Q: What does r2SCAN give for the niobium–aluminum complex (Nb_Sn–Al_Sn) in rutile stannic oxide (charge state 0) (remark: such values missed their lab check)?
A: The initial-state chemical shift of the O 1s binding energy with respect to the defect-free host, averaged over 2 atoms located 1.3 Å from the center of the defect is 0.23 eV, the initial-state chemical shift of the O 1s binding energy with respect to the defect-free host, averaged over 2 atoms located 2.4 Å from the center of the defect is -0.35 eV, the initial-state chemical shift of the O 1s binding energy with respect to the defect-free host, averaged over 2 atoms located 2.6 Å from the center of the defect is 0.29 eV, the initial-state chemical shift of the O 1s binding energy with respect to the defect-free host, averaged over 2 atoms located 3.3 Å from the center of the defect is -0.47 eV, the initial-state chemical shift of the O 1s binding energy with respect to the defect-free host, averaged over 2 atoms located 3.5 Å from the center of the defect is 0.03 eV and the ΔEB(O 1s) w.r.t. perfect bulk (initial-state approx., 1 atom, 4.0 Å from defect center) is 0.02 eV.

Q: What does rev-vdW-DF2 give for BH3 on Cl-precovered Rh(111) (7.0 Cl/nm²) (slab area 1.01 × 10⁻¹⁴ cm² per cell) (remark: this method missed its lab check on clean surfaces)?
A: The adsorption energy, with more negative values meaning stronger binding is -1.47 eV and the change in adsorption energy relative to the clean surface (positive = weaker binding) is 1.22 eV.

Task: estimate the PBEsol result for a rutile TiO2 supercell (16 formula units) with 1 La and 1 Ta substituting for Ti atoms (minimum-energy configuration among those examined, no residual stress, sp. gr. P1, rutile parent-cell axes (a ≤ b)) (remark: not checked against measurements; the rutile cell is partly reconstructed; the rutile cell can't hold a distortion that may lower it; undoped rutile TiO2 comes out much too soft; includes local shifts around the defects).
Answer: mean Ti polar displacement ⟨ua⟩ 0.097 Å, mean Ti polar displacement along the b axis 0.067 Å and site-averaged Ti polar displacement δc 0.028 Å

Q: What does HSE06 give for tin atom replacing bismuth in a free-standing BiOCl monolayer (remark: such sites, shapes and spins missed their lab check)?
A: The N_↑ − N_↓ (q = -1) is 0.0 Bohr magnetons, the d(Sn–O) to the nearest neighbour at q = -1 is 2.36 Å and the Bader charge of the Sn atom in charge state -1 is 1.47 e.

Q: What does PBE0-D3(BJ)/SMD//B3LYP-D4 give for the aqueous reaction H2O + [SiH(OH)(BH3)(SiH3)]⁻ → [Si(OH)2(BH3)(SiH3)]⁻ + H2 (undissociated solutes at 1 mol L⁻¹ in pure water, no explicit solvent molecules) (remark: checked against only a few measurements)?
A: The Gibbs free energy of reaction at 25 °C is -66.7 kJ/mol.

Task: estimate the PBEsol result for polar orthorhombic (Pca21) ZrO2 with Mn on 6.25% of the cation sites and compensating vacancies on 3.12% of the O sites (stress-free, one quasi-random Zr30Mn2O62 cell, uniform polarization reversal with the polar and spacer layers swapping roles) (remark: the same calculation in r2SCAN+rVV10 missed its lab check; real films switch at far lower fields).
Answer: homogeneous-switching coercive field from the path's steepest slope, forward 7.9 MV/cm and intrinsic coercive field from the maximum slope of the switching path, backward 3.2 MV/cm

Q: What does LAK on r²SCAN geometries give for an In atom (neighbours O at 2.05, 2.14, 2.17, 2.32, 2.42 and 2.42 Å; nearest metal Zn at 3.19 Å; 2.65 Å from the defect) at interstitial H (charge +1; as a hydroxyl; nearest metals In at 2.6 Å, In at 2.7 Å, In at 2.7 Å, Zn at 2.8 Å and Ga at 3.2 Å) in amorphous In-Ga-Zn oxide (In:Ga:Zn = 2:1:1) (remark: such values missed their lab check, which had only other elements; a learned potential made the glass)?
A: The ¹¹⁵In quadrupole coupling C_Q (eQV_zz/h) is -324 MHz and the EFG asymmetry parameter η is 0.64.

Task: estimate the r²SCAN on HSE06 geometries result for a substitutional chromium impurity at the hafnium site (Cr_Hf) in monoclinic hafnia (charge +1, spin 1/2, about C1 symmetry, nucleus: O with 1 Cr at 1.77 Å and 2 Hf at 2.15 to 2.19 Å, 1.77 Å from the atom with the most spin) (remark: in a test radical the isotropic part was over 25% off the all-electron value).
Answer: isotropic ¹⁷O HFCC 0.20 MHz and ¹⁷O anisotropic HFCC A_aniso (A∥ = A_iso + 2A_aniso) -12.1 MHz